Simulation summary

SF6 adsorbate on non-crystalline HfO2 with an areal density of 6.7 OH groups per nm² (coverage 0.84 per nm², intact) was studied in ωB97M-V//r2SCAN+rVV10 (remark: not checked against measurements; one small patch, and a learned potential made the glass), where its binding energy to the surface (negative if bound) equals -0.48 eV.

adsorbed SiCl2 on Si–Ti-terminated C54-TiSi2(131) (lattice constants ordered a < b < c) was studied in rev-vdW-DF2 (remark: some starts fell apart, so it may be short-lived), where its vibrational zero-point energy change accompanying adsorption equals 0.04 eV, its q_Bader(ads) equals -0.78 e, its work function shift on adsorption at 1 adsorbate per 1.11 nm² equals 0.32 eV and its ω_max of the adsorbate (harmonic) equals 378 cm-1.

Within PBE0-D3(BJ)//ωB97X-D3(BJ), the gas-phase ion-pair formation e⁻ + Si(O)HBr → SiHBr⁺ + O⁻ + e⁻ (remark: not checked against measurements) is found to have a thermochemical threshold at 0 K of 13.37 eV.

Within HSE06-D3(BJ)//r2SCAN+rVV10, the reaction Ru(tmm)(CO)3 → Ru(tmm)(CO)2* + CO (Ru(tmm)(CO)3 = tricarbonyl(trimethylenemethane)ruthenium) at a full inhibitor layer of aniline (bound by aniline + OH* → C6H6N* + H2O; 3.9 per nm²) on amorphous Ta2O5 with 4.7 OH/nm² (1.27 nm² cell) (remark: not checked against measurements; from a constrained structure, not a true saddle; one patch of a glass that a learned potential made; the slab has a lower form) is found to have a transition-state energy referenced to the reactants at infinite separation of 3.62 eV, a surface reaction barrier starting from the adsorbed state of 4.18 eV and an inhibitor-induced shift in transition-state energy (inhibited minus uninhibited surface, each at its best site) of 2.97 eV.

TaCl5 adsorbed on a full inhibitor layer of (dimethylamino)trimethylsilane (bound by SiMe3(NMe2) → SiC5H14N* + ½ H2; 2.0 per nm²), less one molecule per cell, on bare Mo(110) (1.54 nm² cell) was studied in transition-state theory on r2SCAN+rVV10 (remark: not checked against measurements; with estimated vibrations), where its activation energy of non-dissociative desorption at 400 °C (Arrhenius) equals 4.80 eV, its log10 A (s⁻¹), molecular desorption, 400 °C equals 17.6, its log10(k_des/s⁻¹) for molecular desorption at 250 °C equals -28.6, its log10(k_des/s⁻¹) for molecular desorption at 400 °C equals -18.3 and its log10(k_des/s⁻¹) for molecular desorption at 550 °C equals -11.8.

Within PBEsol on r2SCAN+rVV10 geometries, a free-standing ZrO2 slab (parent phase: polar orthorhombic Pca21, orientation: (001), cation layers: 6) (polar axis c, with 3 H2O taken up on each face and 1 × (H⁺ taken off on the positive face and H⁺ added on the negative face) per 27 Å² cell) (remark: not checked against measurements; some molecules are loosely bound and turn easily; sensitive to the arrangement of H) is found to have a difference in vacuum energy level, positively poled face minus negatively poled face of 0.86 eV.

rutile-type TiO2 with 1 Ca on the Ti sublattice and 2 F on the O sublattice per 16-formula-unit cell (lowest arrangement found, stress-free, space group P1, the ideal rutile cell's axes a ≤ b, single domain at 0 K and fixed strain) was studied in DFT (LDA) (remark: the same calculation in r2SCAN+rVV10 missed its lab check; the rutile cell can't hold a distortion that may lower it; the cell is polar, so this may be a frozen ferroelectric's response; undoped rutile TiO2 comes out much too soft), where its average total (electronic + ionic) dielectric constant equals 231, its ε_s along a equals 184, its static dielectric constant along b equals 174 and its static k value in the c direction equals 336.

antipolar orthorhombic (Pbca) Hf0.5Zr0.5O2 with Ti on 6.25% of the cation sites (clamped to the polar phase's (111) plane at -3% biaxial strain, in its own lowest orientation, one quasi-random Hf15Zr15Ti2O64 cell) was studied in DFT-PBEsol (remark: not checked against measurements), where its energy relative to the polar orthorhombic Pca2_1 film equals -24.1 meV per formula unit.

the aqueous equilibrium [PtCl(OH)3(H2O)2] + Cl⁻ + H⁺ ⇌ [PtCl2(OH)2(H2O)2] + H2O was studied in r2SCAN-D4/SMD//B3LYP-D4 with no outer waters and a literature proton hydration energy (remark: not checked against measurements, and ωB97M-V/SMD's mean absolute error on binding constants is 8.1 log units), where its log K value for the reaction at 25 °C equals 12.9.

the splitting of a free CHFClBr molecule into neutral CHClBr and F fragments was studied in r2SCAN-D4//ωB97X-D3(BJ) (remark: not checked against measurements), where its dissociation energy at 0 K equals 4.48 eV.

Within HSE06 on r2SCAN geometries, an O atom (bonded to 3 In and 1 Zn; 3.56 Å from the defect) (the lower in coupling of 2 such) at interstitial H (charge -1; as H on metal; nearest metals In at 1.7 Å, Ga at 1.9 Å, Ga at 2.9 Å, In at 3.4 Å and In at 3.5 Å) in amorphous InGaZnO4 (remark: such values missed their lab check; a learned potential made the glass; usually not the lowest form at this charge) is found to have a ¹⁷O quadrupole coupling constant (C_Q) of 2.22 MHz.

One H2O molecule in borophosphosilicate glass with three B and two P to 14 Si (modelled as Si28B6P4O75) was studied in rev-vdW-DF2 on r2SCAN+rVV10 geometries (remark: not checked against measurements; the glass is a bond-switching model; in some cells a lower path may be missing), where its median permeation activation energy E_P (5 cells, maximum along the most favorable pathway through the glass, measured from the free gas) equals 0.11 eV and its median of E_TS − E_min for diffusion over 5 cells (TS: highest point of the easiest path through the glass, min: lowest-energy site) equals 0.87 eV.

N,N'-dimethyl-2,4-pentanediimine (enamine) adsorbed on α-cristobalite SiO2(101) with 4.9 single silanols per nm² (coverage 0.61 per nm², intact) was studied in r2SCAN+rVV10 (remark: at best metastable, as a reacted form is lower in r2SCAN+rVV10), where its total Bader charge summed over the adsorbate atoms, net of nuclear charge equals 0.13 e and its vacuum level shift ΔE_vac due to adsorption equals -0.74 eV.

N on C's site in rock-salt TaC in Fm-3m was studied in RPBE (remark: not checked against measurements), where its Ω_rel equals -0.4 Å^3, its strain derivative of the formation energy under tensile biaxial strain in the (001) plane equals 12 meV/% and its strain derivative of the defect formation energy under uniaxial tension along [100] equals 5 meV/%.

Within HSE06-D3(BJ)//r2SCAN+rVV10, MoOCl4 adsorbed on a full inhibitor layer of (dimethylamino)trimethylsilane (bound by SiMe3(NMe2) + H* → SiC3H9* + C2H7N; 2.7 per nm²), less one molecule per cell, on amorphous Al2O3 with 7.2 OH/nm² (1.11 nm² cell) (remark: not checked against measurements; one patch of a glass that a learned potential made; the slab has a lower form) is found to have a molecular adsorption energy (negative if bound) of -1.01 eV.

an adlayer of TiCp on N/Ti-terminated TiN(100) (1.34 nm² cell) was studied in rev-vdW-DF2 (remark: lies above a mixture of thinner and denser layers in rev-vdW-DF2), where its electron work function at a surface coverage of 1.5 nm⁻² equals 3.34 eV and its Δq_Bader per adsorbate (mean, negative for electron gain) at 1.5 nm⁻² equals 0.29 e.

The reaction N-H* + Zr(NEtMe)4 → N-Zr(NEtMe)3* + HNEtMe (first ligand exchange) on β-Si3N4(0001) with 6.0 NH2 and 6.0 NH per nm² (1.50 nm² cell) was studied in HSE06-D3(BJ)//r2SCAN+rVV10 (remark: r2SCAN+rVV10 missed its lab check on barriers), where its barrier height referenced to the adsorbed state equals 0.77 eV, its apparent barrier referenced to separated reactants equals -0.21 eV and its reverse activation barrier measured from the adsorbed final state equals 0.37 eV.

The reaction HfCl4 → HfCl3* + Cl* at a full inhibitor layer of benzotriazole (bound by benzotriazole → C6H4N3* + ½ H2; 4.7 per nm²) on bare Cu(111) (1.48 nm² cell, gas at 10 Pa) was studied in transition-state theory on rev-vdW-DF2//r2SCAN+rVV10 (remark: not checked against measurements; from a constrained structure, not a true saddle; the product can fall back, so it assumes a further step that takes 1 s; with estimated vibrations), where its log10 of the net rate per site in s⁻¹ at 150 °C, for this reaction in the absence of competing ones equals -40.6, its log10 of the net rate per site in s⁻¹ at 250 °C, for this reaction in the absence of competing ones equals -35.2 and its log10 of the net rate per site in s⁻¹ at 350 °C, for this reaction in the absence of competing ones equals -31.4.

Magnéli phase V4O7 was studied in optB88-vdW//rev-vdW-DF2 (remark: open d shells are described poorly without a U; only collinear orders in a small cell were searched), where its total magnetic moment per formula unit equals 6 μ_B and its largest site-resolved magnetic moment equals 1.55 μ_B.

a Si vacancy near the interface of Si3N4 on Si(001) (3.8 Å into the Si from interface 2, at a site bonded to 4 Si) was studied in hybrid DFT (HSE06) (remark: one site in one model), where its total spin magnetization in charge state 0 equals 0.00 μ_B, its closest Si–Si distance across the vacancy at charge 0 equals 2.56 Å and its largest local magnetic moment by Hirshfeld analysis, on Si, charge state 0 equals -0.14 μ_B.

The reaction Si2H5* + H* → SiH2* + SiH4(g) (elimination from an adsorbed fragment; the group's SiH3 leaves with the other site's H) at two neighbouring atoms of a step's edge (Si-Si2H5 and Si-H) on otherwise hydrogen-terminated Si(001) 2x1 surface with non-rebonded SB-type steps (4.73 nm² cell) was studied in RPBE//r2SCAN+rVV10 (remark: not checked against measurements; includes a rearrangement after desorption), where its product desorption energy equals -1.61 eV.

wurtzite AlN with Lu on 16.7% of the cation sites ((0001) film at -3% biaxial strain, one quasi-random Al40Lu8N48 cell, lowest unconstrained path found for polarization reversal in 48 formula units) was studied in DFT (LDA) (remark: not checked against measurements), where its barrier height for polarization switching equals 85.8 meV per formula unit.

P21/c ZrO2 with 6.25% of the cations replaced by Er, charge-balanced by O vacancies at 1.56% site concentration (stress-free, one quasi-random Zr30Er2O63 cell) was studied in r2SCAN+rVV10 (remark: not checked against measurements), where its Hill-averaged bulk modulus equals 181 GPa and its VRH shear modulus equals 87 GPa.

The reaction C2H2(g) → C2H2* (addition to dangling bonds; one C atom bonds to the bare site) at a bare C atom on otherwise H-covered 4H-SiC(000-1) (a neighbouring C bears H, 0.98 nm² cell) was studied in transition-state theory on RPBE//r2SCAN+rVV10 (remark: r2SCAN+rVV10 missed its lab check on barriers), where its lg(r/s⁻¹) per free surface site, gas → TS, 1 Torr, 1100 °C equals 2.1, its lg(r/s⁻¹) per free surface site, gas → TS, 1 Torr, 1350 °C equals 2.5 and its lg(r/s⁻¹) per free surface site, gas → TS, 1 Torr, 1600 °C equals 2.7.